First-principles data

hexagonal La2IrSi3 (P6/mmm)
functional: DFT-r2SCAN
atomic volume: 21.7 A^3/atom

orthorhombic ZrNiSb (Pnma)
functional: DFT-r2SCAN
enthalpy of formation: -0.69 eV per atom

cubic YbPt (Pm-3m), (110) facet
functional: r2SCAN+rVV10
electron work function: 3.22 eV

tetragonal Sr2TeF2 (I4/mmm)
functional: r2SCAN+rVV10
total magnetic moment per atom: 0.00 μ_B/atom

tetragonal SrCl2 (P-421m)
functional: r2SCAN+rVV10
ρ: 3.16 g/cc
energy relative to the most stable decomposition products: 23 meV/atom
cohesive energy per atom: 4.43 eV per atom
measured: SrCl2 (Fm-3m): density 3.05 g/cm³ (288 to 298 K), cohesive energy 295.9 kcal/mol

TlAcThN2 (I4mm)
functional: DFT-r2SCAN
ρ: 9.31 g/cc
energy relative to the most stable decomposition products: 82 meV/atom
cohesive energy per atom: 5.45 eV per atom
DOS at EF: 0.11 per eV per atom

BaSi2O5 (Pmn21)
functional: DFT-r2SCAN
⟨γ⟩_Wulff: 0.90 J/m^2
percentage of total facet area from the dominant form in the equilibrium morphology: 49 %
Wulff shape flatness: 2.16
Wulff shape elongation: 1.04
sphericity of the equilibrium crystal shape: 0.81
formation energy of a 5 nm nanoparticle: -3.048 eV per atom

monoclinic BiICl2 (C2/m)
functional: r2SCAN, averaged at 300 K
⟨mh*⟩: 1.35 m_e

monoclinic Na4BaO3 (C2/m)
functional: DFT-r2SCAN
total magnetic moment per atom: 0.00 μ_B/atom

Tl solute in Cu under +1.5 GPa at T = 430 °C
functional: PBEsol energies in the five-frequency model
remark: positive pressure is hydrostatic tension
activation energy for solute diffusion: 1.71 eV

cubic Sc3PbC (Pm-3m)
functional: DFT-r2SCAN
enthalpy of formation: -0.81 eV per atom

hexagonal NaLuO2 (P63/mmc)
functional: DFT-HSE06
computed lowest direct bandgap: 5.30 eV

cubic HfOS (P213)
functional: DFT-r2SCAN
computed lowest direct bandgap: 4.00 eV

trigonal CaAs2O6 (P-31m)
functional: r2SCAN+rVV10
enthalpy of formation: -2.00 eV per atom

triclinic TlSbF8 (P-1)
functional: r2SCAN, averaged at 300 K
⟨mh*⟩: 11.95 m_e

L1₀-ordered AgAu, (001) facet
functional: DFT-r2SCAN
specific surface energy: 1.06 J/m^2